Calculated properties

VRu3 (P63/mmc) by SevenNet-l3i5 (machine-learned potential) -> volume 13.8 Å³/atom
Al5GaAs5Se (P1) by r2SCAN meta-GGA -> volume 18.5 Å³/atom